Calculated properties

gaseous SnHI3, name: hydridotriiodotin | ωB97M-V//ωB97X-D3(BJ) (remark: not checked against measurements; probably a little low, as the bonds to iodine come out too short) | vertical electron affinity: 1.06 eV | anion vertical detachment energy: 2.95 eV
hydroxylated α-Al$_{2}$O$_{3}$ (0001) facet with bridge-bonded OH at a surface concentration of 15.3/nm², O atom (in C3H7AlO; bonded to C and Al) of the adsorbed product of the step O-H* + O-AlMe(OiPr)* → (O)2Al(OiPr)* + CH4 (earlier: AlMe2(OiPr) monomer binds at O-H and loses Me as CH4), coverage 0.73 per nm² | HSE06 ΔSCF on r2SCAN+rVV10 geometries (remark: not checked against measurements; the product may have lower forms) | core-level O 1s binding-energy shift (relative to O bonded to C and Al in gaseous AlMe2(OiPr)): -1.39 eV
V_O near the interface of HfO$_{2}$/SiO$_{2}$ on Si$_{0.75}$Ge$_{0.25}$(001) pseudomorphically strained to Si, 2.6 Å into the amorphous SiO2 from interface 1, the upper (001) face of Si0.75Ge0.25 against SiO2, total charge 0, reaction: among the atoms of Si-Si + H2, a step that breaks H-H and forms Hf-O, Si-H and Si-H | r2SCAN + transition-state theory with a kT/h prefactor (remark: one path at one site in one model; a more direct path may be much lower; not checked against measurements) | log10 of the zero-point-corrected reverse rate per second (at 125 °C): -34.5 | log10 of the zero-point-corrected reverse rate per second (at 400 °C): -14.9
AlCl3 adsorbed on bare hexagonal La2O3(0001), associative (non-dissociative) adsorption at 0.83 nm⁻² | r2SCAN+rVV10 (remark: not checked against measurements; counts from the monomer, though the vapour can be largely dimers) | adsorption energy (negative if bound): -3.59 eV
O vacancy with added H near the amorphous HfO$_{2}$/amorphous InGaZn$_{4}$O$_{7}$ interface, 0.1 Å into the amorphous InGaZn4O7 from interface 2 | r²SCAN (remark: one site in one model; a lower structure may be missing; the passivant doesn't stay bonded at the defect; includes a wider rearrangement of the stack; its depth differs with its charge; not checked against measurements) | passivation reaction energy (negative if exothermic) exchanging atoms with H2 molecules (Fermi level at mid-gap of amorphous InGaZn4O7): -1.64 eV
aqueous cleavage of the Si-O bond of SiF2-O in the ring SiF2O(SiH2O)3 (a cluster model of SiO2) by acid hydrolysis with H3O⁺, 3 further explicit waters, etchant at 1 mol/L, associative path | ωB97M-V/SMD//B3LYP-D4 (remark: this method missed its lab check; probably too high, as the hydronium must stay beside the bond) | electronic energy of the reactant complex relative to the separated reactants: -31.4 kJ/mol | electronic energy of the first transition state relative to the separated reactants (Si-O forms): -4.2 kJ/mol | electronic energy of the first intermediate relative to the separated reactants (adduct): -20.7 kJ/mol | electronic energy of the second transition state relative to the separated reactants (H transfer): 3.3 kJ/mol | electronic energy of the second intermediate relative to the separated reactants (adduct): -13.2 kJ/mol | electronic energy of the third transition state relative to the separated reactants (H transfer): 6.9 kJ/mol
hydroxylated rutile SnO$_{2}$(110) (4.7 terminal OH nm⁻², 4.7 bridging OH nm⁻²), reaction O-H* + SiMe3(NMe2) → O-SiMe3* + HNMe2 (first ligand exchange), 1.29 nm² cell | RPBE//r2SCAN+rVV10 (remark: not checked against measurements; sensitive to the slab's thickness) | adsorption energy before reaction (negative if bound): 0.26 eV | reaction energy (from the separated reactants to the separated products): -0.22 eV | reaction energy (from the separated reactants to the adsorbed products, before desorption): 0.12 eV | desorption energy of the gaseous product: -0.34 eV
reaction Ru(C2H5)Cp(CO)2* → Ru(CH3CH)Cp(CO)2* + H* on Ru(0001) precovered with 3.1 C2H5 per nm², 1.59 nm² cell | harmonic transition-state theory on rev-vdW-DF2 (remark: this method missed its lab check on clean surfaces' barriers; the barrier may be too high, as the path starts above the reactants' lowest state; may be too fast, as any rise to the separated fragments isn't counted) | log10 of the forward rate constant in s⁻¹ (200 °C): 7.0 | log10 of the forward rate constant in s⁻¹ (300 °C): 8.1 | log10 of the forward rate constant in s⁻¹ (400 °C): 8.9 | log10 of the reaction probability per collision from the gas (300 °C, if the layer doesn't block it): 0.0
Au (Fm-3m), free-standing 0.55 nm diameter [110] nanowire, 4 atoms per repeat | RPBE on rescaled r2SCAN geometries | density of states at the Fermi level: 0.305 states/(eV atom)
bare TiN(100), tricarbonyl(trimethylenemethane)ruthenium adsorbed on a full inhibitor layer of N,N-dimethylaniline (bound by PhNMe2 → C8H10N* + ½ H2; 2.2 per nm²), less one molecule per cell,, 1.78 nm² cell | r2SCAN+rVV10 (remark: its electronic state is in doubt) | shortest distance from the molecule's O to the surface's Ti: 2.40 Å | height of the precursor's Ru above the undisturbed layer's top heavy atom: -0.6 Å | net Bader charge of the adsorbed molecule: -0.11 e
a single H adatom on bare tetragonal W2N(001), of the β-Mo2N type | RPBE (remark: the same calculation in r2SCAN+rVV10 missed its lab check on barriers; the surface is metastable, as it has a lower form) | hopping diffusion barrier in the easiest direction: 0.425 eV
indium gallium oxide (amorphous, 3 In per 1 Ga), O atom (bonded to 2 In and 1 Ga at 1.91 to 2.15 Å), defect-free, quenched sample 1 | r²SCAN (remark: such values missed their lab check; a learned potential made the glass) | quadrupole coupling C_Q of ¹⁷O: -4.25 MHz | field-gradient asymmetry η: 0.88
amorphous InGaZnO$_{4}$ (a-InGaZnO$_{4}$), H atom (neighbours Zn at 1.87 Å (which has 3 O), In at 1.87 Å (4 O); nearest O at 2.81 and 2.85 Å) at an O vacancy holding one H (charge +1; as H on metal; the missing O was bonded to 2 In and 2 Zn; nearest metals Zn at 1.9 Å, In at 2.0 Å, In at 2.4 Å, Zn at 2.5 Å and Zn at 3.8 Å) | r²SCAN (remark: such values missed their lab check, which had only other elements; a learned potential made the glass) | quadrupole coupling C_Q of ²H: 0.058 MHz | field-gradient asymmetry η: 0.08
gaseous NbF2Cl3⁺, doublet, cation of: trichlorodifluoroniobium | ωB97X-D3(BJ) | lowest Hirshfeld spin population on one Cl atom: 0.00 | highest Hirshfeld spin population on one Cl atom: 0.50
indium zinc oxide (amorphous, 1 In per 5 Zn), Zn atom (bonded to 4 O; 3.19 Å from the defect) at interstitial H (charge -1; as H on metal; nearest metals Zn at 1.6 Å, Zn at 1.7 Å, Zn at 2.7 Å, Zn at 2.7 Å and Zn at 2.8 Å) | LAK on r2SCAN geometries (remark: such values missed their lab check; a learned potential made the glass; usually not the lowest form at this charge) | quadrupole coupling C_Q of ⁶⁷Zn: 18.2 MHz
gas-phase reaction Ru(CH2CHCH2)2(cod) → Ru(cod) + CH2CHCH2CH2CHCH2, cod: 1,5-cyclooctadiene | r2SCAN+rVV10//PBE0-D3(BJ) (remark: the same calculation in ωB97M-V missed its lab check on main-group barriers; the saddle lies below the separated products) | activation enthalpy at 298 K (one step): 243.8 kJ/mol
silicon (100) surface in the 2×1 reconstruction with one chlorine atom bonded to each dimer atom, N atom (in C4H12N2Sn; bonded to 2 C and Sn; N-C 1.44 to 1.45 Å, N-Sn 2.02 Å) of reacted Sn(NMe2)4 (split into C4H12Cl2N2Sn (with Cl2 from the slab, with no bond to the surface) and 2 × C2H6N (on Si)), coverage 0.85 per nm² | r2SCAN on r2SCAN+rVV10 geometries (remark: other products may be lower) | Bader charge of N (ground state): -1.25 e | Bader charge of N (with the core hole, counting its charge): -1.19 e | adsorbate's gain of Bader electrons with the core hole (which overstates the charge transfer): 0.29
zincblende Al$_{0.67}$Sc$_{0.33}$N with 18.8% Ge and 6.25% charge-compensating vacancies on the cation sublattice, stress-free, one quasi-random Al20Sc16Ge9N48 cell | r²SCAN (remark: not checked against measurements) | energy relative to the wurtzite phase: 94.6 meV per formula unit
a free-standing (0001) film of 4 cation layers cut from layered hexagonal (P63/mmc) AlN, indexed on a 3.3 × 3.3 × 4.1 Å cell, bare | r2SCAN+rVV10 (remark: not checked against measurements) | effective coordination number in cation layer 1 (counted from the surface, mean of both faces): 3.9 | effective coordination number in cation layer 2 (counted from the surface, mean of both faces): 4.7
gas-phase dissociative electron attachment e⁻ + GeMeCl2 → GeCl2 + CH3⁻ | PBE0-D3(BJ)//ωB97X-D3(BJ) (remark: not checked against measurements) | thermochemical threshold energy at 0 K: 1.39 eV
SiH* on Ni(111), 0.85 nm² cell | r2SCAN+rVV10//rev-vdW-DF2 (remark: not checked against measurements; at best metastable in rev-vdW-DF2; lies above a mixture of thinner and denser layers in rev-vdW-DF2) | mean formation energy per adsorbate (16.5 per nm², against SiH4(g) and H2(g)): -0.51 eV
F at the Σ5 (001) twist grain boundary in fcc Rh, one solute atom per 0.72 nm² | RPBE (remark: only its sign in r2SCAN was checked against measurements) | Rice-Wang change in the work of separation per solute atom (negative if embrittling) (solute left where the cleavage finds it): -2.11 eV
electron ionization of gaseous OAc with neutral loss of CO$_{2}$ to leave CH$_{3}$⁺ and 2 free electrons, parent molecule: the neutral radical of the acetato ligand | ωB97M-V//ωB97X-D3(BJ) (remark: not checked against measurements) | thermochemical threshold energy at 0 K: 9.12 eV
wurtzite GaN (P63mc), Rh on Ga's site, net spin 1 μB at charge +1 and 2 μB at charge 0 | DD-r2SCAN (remark: such values missed their lab check) | relaxation energy (charge +1, from the geometry of charge 0): 0.59 eV | Huang Rhys factor (charge +1, from the geometry of charge 0): 12 | effective phonon energy (charge +1, along the +1/0 configuration coordinate): 44 meV | relaxation energy (charge 0, from the geometry of charge +1): 0.64 eV | Huang Rhys factor (charge 0, from the geometry of charge +1): 13 | effective phonon energy (charge 0, along the +1/0 configuration coordinate): 44 meV